Computed values

Within LDA on PBEsol geometries, Zr randomly substituted for Rh in Rh in Fm-3m (5.8 defects per 100 lattice sites) is found to have a g(EF), electronic density of states per atom at the Fermi level of 1.2 states/(eV atom).

Within PBEsol on rescaled r²SCAN geometries, a freestanding 2.98-nm-thick (001)-oriented thin film of TiSi2 in Fddd (a < b < c, 14 atomic layers thick, ordered N adlayer on the top surface at 5.1 atoms/nm²) (remark: functionals differ widely on its moments) is found to have a N(EF) per atom of the conductor of 0.442 states/(eV atom).

A freestanding 0.42-nm-thick (111)-oriented thin film of OsSi in Pm-3m (5 atomic layers, symmetric Si termination) was studied in r²SCAN, where its g(EF), electronic density of states per atom at the Fermi level equals 0.814 states/(eV atom).

Within LDA on PBEsol geometries, randomly placed Ni atoms on W sites in W in Im-3m (3.0 per 100 lattice sites) is found to have a g(EF), electronic density of states per atom at the Fermi level of 0.52 states/(eV atom).

Within r²SCAN on PBEsol geometries, Si randomly substituted for Al in CuAl2 in I4/mcm (concentration 9% on the aluminum sublattice, 6.2 per 100 sites overall) is found to have a g(EF), electronic density of states per atom at the Fermi level of 0.29 states/(eV atom).

Within GGA-PBEsol, randomly placed Ti atoms on Ta sites in Ta in Im-3m (12.0 per 100 lattice sites) is found to have a g(EF), electronic density of states per atom at the Fermi level of 1.4 states/(eV atom).

A free-standing 2.38 nm thick (0001) film of Co in P63/mmc (12 atomic layers) was studied in RPBE on rescaled PBEsol geometries, where its g(EF), electronic density of states per atom at the Fermi level equals 0.917 states/(eV atom).

Within PBEsol + non-self-consistent spin-orbit coupling on rescaled r²SCAN geometries, a freestanding 0.72-nm-thick (100)-oriented thin film of Ta2Si in I4/mcm (7 atomic layers, symmetric Si termination) is found to have a g(EF), electronic density of states per atom at the Fermi level of 0.573 states/(eV atom).

A free-standing 0.63 nm thick (110) film of PtAl2 in Fm-3m (3 atomic layers) was studied in r²SCAN, where its g(EF), electronic density of states per atom at the Fermi level equals 0.535 states/(eV atom).

Within r²SCAN, a freestanding 1.05-nm-thick (0001)-oriented thin film of VSi2 in P6222 (number of atomic layers N = 5) (remark: magnetic here, unlike the bulk, perhaps spuriously) is found to have a g(EF), electronic density of states per atom at the Fermi level of 0.375 states/(eV atom).

Randomly placed Si atoms on Al sites in Al3Sc in Pm-3m (2.9 per 100 lattice sites, or 4% of the Al sites) was studied in GGA-PBEsol, where its g(EF), electronic density of states per atom at the Fermi level equals 0.35 states/(eV atom).

Within r²SCAN on PBEsol geometries, Al randomly substituted for Si in NiSi2 in Fm-3m (concentration 9% on the silicon sublattice, 5.8 per 100 sites overall) is found to have a g(EF), electronic density of states per atom at the Fermi level of 0.24 states/(eV atom).

Cu randomly substituted for Mo in Mo in Im-3m (3.0 defects per 100 lattice sites) was studied in GGA-PBEsol, where its g(EF), electronic density of states per atom at the Fermi level equals 0.58 states/(eV atom).

Within r²SCAN on PBEsol geometries, Ru randomly substituted for Ni in NiAl in Pm-3m (concentration 24% on the nickel sublattice, 11.8 per 100 sites overall) is found to have a g(EF), electronic density of states per atom at the Fermi level of 0.42 states/(eV atom).

A free-standing 1.35 nm thick (100) film of HfN in Fm-3m (6 atomic layers) was studied in PBEsol + non-self-consistent spin-orbit coupling on rescaled r²SCAN geometries, where its g(EF), electronic density of states per atom at the Fermi level equals 0.235 states/(eV atom).

Within PBEsol + non-self-consistent spin-orbit coupling on rescaled r²SCAN geometries, a freestanding 1.23-nm-thick (001)-oriented thin film of PdSi in Pnma (atomic layers: 16, termination: Si on Pd (both surfaces), as-cut outer layer spacing: 0.73 Å) is found to have a g(EF), electronic density of states per atom at the Fermi level of 0.525 states/(eV atom).

Within r²SCAN on PBEsol geometries, Rh randomly substituted for Al in Al in Fm-3m (12.0 defects per 100 lattice sites) is found to have a g(EF), electronic density of states per atom at the Fermi level of 0.34 states/(eV atom).

A freestanding 0.69-nm-thick (100)-oriented thin film of NbAs in I41md (slab of 4 atomic layers, ordered F adlayer (2.4 atoms/nm²) on the top surface) was studied in RPBE on rescaled r²SCAN geometries (remark: a slightly lower magnetic state may exist), where its N(EF) per atom of the conductor equals 0.725 states/(eV atom).

Within LDA on PBEsol geometries, Ti randomly substituted for Si in TiSi in Pnma (6% Si-site defects, equivalent to 3.1 in every 100 lattice sites, spins initialized ferromagnetically) (remark: relaxed without spin) is found to have a g(EF), electronic density of states per atom at the Fermi level of 0.54 states/(eV atom).

Within r²SCAN, a free-standing [10-10] NW (diameter 0.82 nm) of Ta2N in P-3m1 (21 atoms per unit cell, composition Ta14N7) (remark: magnetic here, unlike the bulk, perhaps spuriously; another spin state competes) is found to have a g(EF), electronic density of states per atom at the Fermi level of 0.272 states/(eV atom).

Within r²SCAN, a free-standing [001] NW (diameter 0.77 nm) of Pt2Si in I4/mmm (18 atoms per unit cell, composition Pt12Si6) (remark: magnetic here, unlike the bulk, perhaps spuriously; another spin state competes) is found to have a g(EF), electronic density of states per atom at the Fermi level of 0.698 states/(eV atom).

Within GGA-PBEsol, Si randomly substituted for Zr in ZrSi2 in Cmcm (concentration 35% on the zirconium sublattice, 11.8 per 100 sites overall) (remark: the lattice partly rebuilt itself on relaxing; not fully relaxed) is found to have a g(EF), electronic density of states per atom at the Fermi level of 0.31 states/(eV atom).

amorphous Ni36Al24C40 (melt-quenched) was studied in LDA on PBEsol geometries (remark: some light atoms bonded to each other; not fully relaxed; a learned potential made the glass), where its total DOS per atom at the Fermi energy equals 0.31 states/(eV atom).